Calculations on Ge substituting for Sc in rock-salt ScN (Fm-3m) (1 in 27) with HSE06 (remark: doubtful: it includes the strain energy of another functional's geometry) yield a substitutional energy of 5.95 eV.

Calculations on the Hf_Zr defect (13-fold site) in Co2Zr3Si4 (C2/m) (1 in 9) with HSE06 yield a substitutional energy of 0.16 eV.

With PBEsol, we obtain for the F_O defect (6-fold site) in Ca6TaO8 (I4/mmm) (1 in 16) a substitutional energy of 1.50 eV.

Calculations on the Zr_La defect in LaYO3 (P-6m2) (1 in 6) with r2SCAN yield a substitutional energy of 0.51 eV.

With r2SCAN+D3(BJ)-ATM, we obtain for Sb substituting for Ge in CdGePAs (C2) (1 in 10) (remark: doubtful) a substitutional energy of 1.32 eV.

With PET-OMat-S (machine-learned potential), we obtain for the Pd_Au defect (next to 4 Ag, 2 Au and 6 Zn) in Au5Ag2Zn5 (C2/m) (1 in 15) a substitutional energy of -0.54 eV.

With r2SCAN, we obtain for Fe substituting for Co in Ba2CoPtO6 (Fm-3m) (1 in 4) (remark: not the ground state; doubtful: the run may have ended in a false, metastable or unconverged electronic or spin state) a substitutional energy of -1.70 eV.

Calculations on Cu substituting for Ag (6-fold site) in Ag2S (Cmcm) (1 in 16) with LDA yield a substitutional energy of -0.13 eV.

With r2SCAN, we obtain for the K_La defect (site 1 of 2) in cubic La2O3 (1 in 16) a substitutional energy of 9.19 eV.

Calculations on the Cr_Al defect in Al6Ge5 (R-3c) (1 in 24) with r2SCAN yield a substitutional energy of 1.00 eV.

Calculations on the Hf_Ta defect (next to 8 Ta) in Ta7Mo (C2/m) (1 in 28) with HSE06 yield a substitutional energy of 0.58 eV.

With N12, we obtain for the Hg_Zn defect (site 1 of 3) in SrZn11 (I41/amd) (1 in 22) (remark: doubtful: it includes the strain energy of another functional's geometry) a substitutional energy of 0.12 eV.

With PBEsol, we obtain for Cu substituting for Ni in NiGa5 (I4/mcm) (1 in 4) a substitutional energy of 0.99 eV.

Calculations on Ir substituting for Si in SiC2N4 (Pn-3m) (1 in 8) with r2SCAN+D3(BJ)-ATM yield a substitutional energy of 8.70 eV.

With PBEsol, we obtain for Cd substituting for Mo in Mo3Ir (Pm-3n) (1 in 24) a substitutional energy of 1.53 eV.

Calculations on the Sn_Al defect (next to 8 Al and 6 Cr) in CrAl2 (Cmcm) (1 in 32) with PBEsol yield a substitutional energy of 0.78 eV.